According to r2SCAN, a Cl dopant on a S site (Cl_S) (site 1 of 2) in BaSr2S3 (No. 71) (site fraction 1/15) has a substitutional energy of 0.60 eV.

At the r2SCAN level, Se substituting for N (4-fold site) in Hf2N2O (P21/m) (1 in 16) (remark: doubtful: two programs disagree under PBEsol) shows a substitutional energy of 2.41 eV.

According to GAM, a C dopant on a N site (C_N) (next to 2 Nb and 4 Zr) in Zr2TiNb2N5 (No. 107) (site fraction 1/25) (remark: doubtful: it includes the strain energy of another functional's geometry) has a substitutional energy of 1.08 eV.

At the PBEsol level, a C dopant on an O site (C_O) in zircon (ZrSiO4) (site fraction 1/24) shows a substitutional energy of 8.93 eV.

At the HSE06 level, a Sn dopant on a Sb site (Sn_Sb) (site 3 of 4) in HgGa4Sb4Te (No. 160) (site fraction 1/16) (remark: doubtful: it includes the strain energy of another functional's geometry) shows a substitutional energy of 1.03 eV.

At the SevenNet-l3i5 (machine-learned potential) level, Au substituting for Pt (site 1 of 3) in Sr2HfPt4Ge3 (C222) (1 in 12) shows a substitutional energy of 0.67 eV.

At the r2SCAN+SOC level, a C dopant on a P site (C_P) in BaV2P2 (No. 139) (site fraction 1/10) shows a substitutional energy of 1.81 eV.

At the r2SCAN+D3(BJ) level, a Sb dopant on a Sn site (Sb_Sn) (site 2 of 2) in Ti2Sn3Se10 (No. 2) (site fraction 1/6) shows a substitutional energy of 0.37 eV.

According to MACE-MPA-0+D3(BJ) (machine-learned potential), a Se dopant on a Hg site (Se_Hg) in stannite Cu2HgSnTe4 (site fraction 1/4) has a substitutional energy of 1.26 eV.

According to SOGGA, Zn replacing B (next to 3 N) in B5N4As (Imm2) (1 out of 25) (remark: doubtful: it includes the strain energy of another functional's geometry) has a substitutional energy of 2.23 eV.

At the BEEF-vdW level, a Bi dopant on a Pb site (Bi_Pb) (site 1 of 2) in Pb2ZrNbO6 (No. 160) (site fraction 1/8) (remark: doubtful: it includes the strain energy of another functional's geometry) shows a substitutional energy of 1.23 eV.

According to r2SCAN+SOC, Ag substituting for Mg (site 1 of 2) in MgHgS2 (P1) (1 in 8) (remark: doubtful: it includes the strain energy of another functional's geometry) has a substitutional energy of 3.98 eV.

At the HSE06 level, a Ba dopant on a Rb site (Ba_Rb) in ordered Cs1.5Rb0.5HgSn (No. 6) (site fraction 1/4) (remark: doubtful) shows a substitutional energy of -0.17 eV.

According to rVV10, an O dopant on a Se site (O_Se) in skippenite (Bi2Se2Te) (No. 166) (site fraction 1/14) has a substitutional energy of -0.78 eV.

According to MS1, a Pd dopant on an Au site (Pd_Au) in Au3Cu2Zn3 (No. 189) (site fraction 1/9) (remark: doubtful: it includes the strain energy of another functional's geometry) has a substitutional energy of -0.43 eV.

According to PET-OMat-S (machine-learned potential), Zn substituting for Cu in La3CuSnS7 (P63) (1 in 4) has a substitutional energy of -0.23 eV.